Y2FeC2 (yttrium iron carbide) [C2/m], (0 0 1) surface, 16.9 Å thick film
functional: r2SCAN
magnetic moment per atom: 0.20 μB per atom

RbFeO6I [P312]
functional: r2SCAN
magnetic moment per atom: 0.22 μB per atom

intermetallic VCoPtPd(1 0 0) surface [I-4m2], 5.6 Å thick film
functional: r2SCAN
remark: doubtful: the cells may be in different spin or electronic states, so their differences needn't come from the stated change
magnetic moment per atom: 0.72 μB per atom

intermetallic TaCo8(1 1 0) surface [I4/mmm], 10.6 Å thick film
functional: LDA
magnetic moment per atom: 1.16 μB per atom

intermetallic Ru2Rh2Co3(11-20) surface [R3m], 6.5 Å thick film
functional: PBEsol
magnetic moment per atom: 0.86 μB per atom

Ti3MoS4Se2Te2 [Cm]
functional: rVV10
magnetic moment per atom: 0.15 μB per atom

SrNi2F6 (strontium nickel fluoride) [C2/m]
functional: r²SCAN+rVV10
magnetic moment per atom: 0.44 μB per atom

Cs4RhO4 (cesium rhodium oxide) [I4/m], (1 0 0) surface, 12.9 Å thick film
functional: WC
remark: not the ground state
magnetic moment per atom: 0.33 μB per atom

La3CrAl3Ge2 (lanthanum chromium aluminum germanide) [P-62m], (10-10) surface, 18.6 Å thick film
functional: PBEsol
magnetic moment per atom: 0.32 μB per atom

CsRbFeH4 (cesium rubidium iron hydride) [I-4m2]
functional: PBEsol+SOC
magnetic moment per atom: 0.29 μB per atom

intermetallic FePtPdNi(1 0 0) surface [I-4m2], 7.6 Å thick film
functional: HSE06
magnetic moment per atom: 1.28 μB per atom

Ti2InN (titanium indium nitride), (11-20) surface slab, thickness t ≈ 9 Å (ordered-cell indices), Sc substitution at the outermost In sites
functional: PBEsol
magnetic moment per atom: 0.19 μB per atom

V3Se4 (vanadium selenide) [P6_3/m], (0001) surface, 8.3 Å thick film
functional: PBEsol
magnetic moment per atom: 0.22 μB per atom

Ti2VSi2 (titanium vanadium silicide) [P4/mbm], (1 0 0) surface, 6.4 Å thick film
functional: LDA
magnetic moment per atom: 0.00 μB per atom

intermetallic Ni2AuZn [P4/mmm]
functional: HSE06
remark: doubtful: the cell isn't fully relaxed
magnetic moment per atom: 0.25 μB per atom

rock-salt CrN(0 0 1) surface, 18.2 Å thick film
functional: LDA
remark: not the ground state
magnetic moment per atom: 1.11 μB per atom